Calculated properties

TaW3 in Immm, -1% biaxial strain in the (001) plane; EAM (force field); frequency of the lowest Γ-point optical mode (negative values denote imaginary frequencies) 117.1 cm-1
Tl2HSBr in P4mm, on the lattice of Tl2HSI; DFT-r2SCAN; frequency of the lowest Γ-point optical mode (negative values denote imaginary frequencies) -46.83 cm-1; average ε∞ 4.867; long-wavelength index of refraction (isotropic average) 2.206
SnPb3C2Ge2 in Pmm2, +1.6% biaxial strain in the (001) plane; DFT-PBEsol; frequency of the lowest Γ-point optical mode (negative values denote imaginary frequencies) 28.48 cm-1
dicesium plutonium hexachloride in P-3m1, +0.8% biaxial strain in the (11-20) plane; DFT-r2SCAN (remark: doubtful); frequency of the lowest Γ-point optical mode (negative values denote imaginary frequencies) -136.1 cm-1
BaZnGa2Al in I-4m2, +2% uniaxial strain along [001], other dimensions held; DFT-HSE06; frequency of the lowest Γ-point optical mode (negative values denote imaginary frequencies) 78.45 cm-1
MnGa2Se4 in I-4; DFT (LDA); frequency of the lowest Γ-point optical mode (negative values denote imaginary frequencies) 73.29 cm-1
CdHg4Te5 in Imm2; DFT-r2SCAN; frequency of the lowest Γ-point optical mode (negative values denote imaginary frequencies) 16.45 cm-1
Cd3PI3 in Pm; DFT-PBEsol; frequency of the lowest Γ-point optical mode (negative values denote imaginary frequencies) 23.84 cm-1; average ε∞ 5.849; long-wavelength index of refraction (isotropic average) 2.418
HfRh2Co in P4/mmm; HSE12; frequency of the lowest Γ-point optical mode (negative values denote imaginary frequencies) 139.2 cm-1
HfRu2B2 in I4/mmm; DFT-PBEsol; frequency of the lowest Γ-point optical mode (negative values denote imaginary frequencies) 123.1 cm-1
MgHf2Au3 in P4/mmm; DFT-PBEsol; frequency of the lowest Γ-point optical mode (negative values denote imaginary frequencies) 52.74 cm-1
LuSbI6 in C2, +1% biaxial strain in the (001) plane; r2SCAN+D3(BJ); frequency of the lowest Γ-point optical mode (negative values denote imaginary frequencies) 34.37 cm-1
La2Fe2Al2C in C2/m, +1.6% biaxial strain in the (001) plane; DFT-HSE06; frequency of the lowest Γ-point optical mode (negative values denote imaginary frequencies) 103.8 cm-1
TiNiPd2 in P4/mmm, at 9 GPa; DFT-PBEsol; frequency of the lowest Γ-point optical mode (negative values denote imaginary frequencies) 146.6 cm-1
LaAgTe in P4/nmm, +1.5% uniaxial strain along [100]; DFT-HSE06; frequency of the lowest Γ-point optical mode (negative values denote imaginary frequencies) 37.18 cm-1
Ag2CdGeS4 in I-42m; PET-OMat-S (machine-learned potential); frequency of the lowest Γ-point optical mode (negative values denote imaginary frequencies) 39.65 cm-1
B4N3P in Cm; GFN1-xTB (tight binding); frequency of the lowest Γ-point optical mode (negative values denote imaginary frequencies) 299.0 cm-1
Sn2Si2CGe3 in Amm2, at 8 GPa; DFT-HSE06; frequency of the lowest Γ-point optical mode (negative values denote imaginary frequencies) 36.08 cm-1
InVO4 in F-43m, on the lattice of InTaO4; SevenNet-0 (machine-learned potential); frequency of the lowest Γ-point optical mode (negative values denote imaginary frequencies) 118.9 cm-1
Hg6ZnS2Se5 in R3m; PET-OMAD-S (machine-learned potential); frequency of the lowest Γ-point optical mode (negative values denote imaginary frequencies) 13.90 cm-1
NaAgGa2Te4 in I-4, -2.25% biaxial strain in the (001) plane; WC; frequency of the lowest Γ-point optical mode (negative values denote imaginary frequencies) 20.81 cm-1
Ta3Pd2 in I4/mmm, +1% biaxial strain in the (001) plane; DFT-HSE06; frequency of the lowest Γ-point optical mode (negative values denote imaginary frequencies) 99.13 cm-1
Ga5AlP4Sb2 in Pmm2, -1.5% biaxial strain in the (001) plane; MACE-MPA-0 (machine-learned potential); frequency of the lowest Γ-point optical mode (negative values denote imaginary frequencies) 49.37 cm-1
Ca4P2ClI in R-3m; DFT-r2SCAN; frequency of the lowest Γ-point optical mode (negative values denote imaginary frequencies) 52.61 cm-1; average ε∞ 5.158; long-wavelength index of refraction (isotropic average) 2.271; birefringence Δn (ne − no) -0.145